Q: What does r2SCAN+rVV10 give for Ge2IBr3 (space group C2/m)?
A: The centre of gravity of the occupied Br 4p states with respect to the top of the valence band is -2.47 eV.

Task: estimate the HSE06 result for Mg2PdH4 (space group C2/c).
Answer: calculated bandgap energy 2.45 eV

Q: What does r²SCAN give for beta-NbPt3?
A: The plasma frequency ωp is 2.77 eV, the vF,rms is 3.39 ×10⁵ m/s, the λ × ρ0 is 24.1 ×10⁻¹⁶ Ω m², the plasma frequency along the direction where it is lowest is 2.11 eV, the max. plasma freq. is 3.42 eV and the ρ0λ along the best axis is 16.5 ×10⁻¹⁶ Ω m².

Task: estimate the r²SCAN result for Hf4CoCu3 (space group Pmm2).
Answer: average QTAIM atomic volume of Hf 15.2 Å3, average QTAIM atomic volume of Co 18.1 Å3 and average QTAIM atomic volume of Cu 18.0 Å3

Task: estimate the r²SCAN result for Ca3IrIn (space group Fmmm).
Answer: DOS(EF) (with SOC) 0.55 per eV per atom

Q: What does r²SCAN give for Mn2CoGe (space group P4/mmm)?
A: The reflectance at 450 nm is 48 %, the reflectance at 550 nm is 48 %, the reflectance at 633 nm is 51 % and the reflectance at 650 nm is 52 %.

Q: What does r2SCAN+rVV10 give for Ca3GeBr8 (space group R-3m)?
A: The calculated bandgap energy is 3.48 eV.

Task: estimate the r²SCAN result for Pd2TiGe (space group I4/mmm).
Answer: plasma frequency ωp 1.94 eV, vF,rms 2.90 ×10⁵ m/s, λ × ρ0 40.3 ×10⁻¹⁶ Ω m², plasma frequency along the direction where it is lowest 1.93 eV, max. plasma freq. 1.95 eV and ρ0λ along the best axis 39.5 ×10⁻¹⁶ Ω m²

Q: What does HSE06 give for SrZnF4 (space group P21/c)?
A: The calculated minimum direct band gap is 6.97 eV and the calculated band gap including spin-orbit coupling is 6.96 eV.

Task: estimate the r²SCAN result for Y2Mn2Ge2C (space group C2/m).
Answer: largest sphere-integrated spin magnetisation 2.70 Bohr magnetons

Q: What does r²SCAN give for FeCo7 (space group Cmmm)?
A: The plasma frequency ωp is 6.94 eV, the vF,rms is 6.05 ×10⁵ m/s, the λ × ρ0 is 7.81 ×10⁻¹⁶ Ω m², the plasma frequency along the direction where it is lowest is 6.76 eV, the max. plasma freq. is 7.28 eV and the ρ0λ along the best axis is 6.21 ×10⁻¹⁶ Ω m².

Q: What does r²SCAN give for CaLaZn2Ga2 (space group P-3m1)?
A: The Ga 4s PDOS per atom integrated over occupied states is 1.4, the centre of gravity of the occupied Ga 4s states with respect to the Fermi energy is -6.12 eV, the Ga 4p PDOS per atom integrated over occupied states is 3.1 and the centre of gravity of the occupied Ga 4p states with respect to the Fermi energy is -1.66 eV.

Q: What does r²SCAN give for K2RaAm2O7 (space group I4/mmm)?
A: The electron effective mass is 3.90 m_0.

Task: estimate the r²SCAN result for Th3Am2O9 (space group I-4m2).
Answer: V/N 15.4 Å³ per atom

Task: estimate the r²SCAN result for AuIr2S4 (space group Fd-3m).
Answer: second-order elastic constant C11 165 GPa, second-order elastic constant C12 111 GPa and second-order elastic constant C44 35.8 GPa

Q: What does r²SCAN give for Ca2AgZn3Al4 (space group P-4m2)?
A: The shortest Zn–Al bond length is 2.50 Å, the shortest Ag–Al bond length is 2.58 Å and the shortest Ca–Zn bond length is 3.21 Å.

Task: estimate the r2SCAN+rVV10 result for CsAgCu2Br4 (space group I222).
Answer: V/N 31.2 Å³ per atom

Q: What does r²SCAN give for KRhO2 (space group P63/mmc)?
A: The electric field gradient (EFG) Vzz at potassium nuclei is -5.42 ×10²¹ V/m², the asymmetry parameter of the electric field gradient at K is 0.00, the K quadrupolar coupling constant CQ (absolute value) is 7.91 MHz, the highest NQR transition frequency for K is 3.95 MHz, the electric field gradient (EFG) Vzz at rhodium nuclei is -1.65 ×10²¹ V/m² and the asymmetry parameter of the electric field gradient at Rh is 0.00.

Q: What does r²SCAN give for Nb4Zn2C (space group Fd-3m)?
A: The average QTAIM atomic volume of Nb is 15.4 Å3, the average QTAIM atomic volume of Zn is 15.5 Å3 and the average QTAIM atomic volume of C is 12.0 Å3.

Q: What does r2SCAN shifted to the HSE06 gap give for NaLiPu2S4 (space group Cmcm)?
A: The calculated energy difference ΔE (absorption onset minus band gap) is 0.16 eV, the photon energy hν at the 10 per micron onset of direct absorption is 2.22 eV, the coefficient of direct absorption for 589 nm light is 0.00 per μm and the maximum theoretical PV efficiency for a 0.5-micrometer-thick absorber (direct absorption only) is 17.8 %.

Q: What does r²SCAN give for Ca4CuIn12 (space group Im-3m)?
A: The average Bader charge of Ca is 1.32 e, the average Bader charge of Cu is -0.42 e and the average Bader charge of In is -0.40 e.

Task: estimate the r²SCAN result for NaLa(SO4)2·H2O (space group P3121).
Answer: density-of-states mass of conduction electrons 45 m_0, NC (300 K) 7.5e+21 cm⁻³, energy offset of the second conduction band from the first 0.00 eV, effective hole mass 12 m_0, hole DOS mass mdh 18 m_0 and 300 K effective density of valence-band states NV 1.9e+21 cm⁻³

Q: What does r²SCAN give for LiHf(CO3)(PO4) (space group Pmn21)?
A: The shortest C–O bond length is 1.23 Å, the shortest P–O bond length is 1.52 Å, the shortest Li–O bond length is 1.88 Å and the shortest Hf–O bond length is 1.99 Å.

Task: estimate the r²SCAN result for Sr2TiPd3Sb4 (space group P-4m2).
Answer: Ti 3d PDOS per atom integrated over occupied states 2.9, centre of gravity of the occupied Ti 3d states with respect to the Fermi energy -1.58 eV, Pd 4d PDOS per atom integrated over occupied states 9.4, centre of gravity of the occupied Pd 4d states with respect to the Fermi energy -3.25 eV, Sb 5s PDOS per atom integrated over occupied states 1.7 and centre of gravity of the occupied Sb 5s states with respect to the Fermi energy -9.77 eV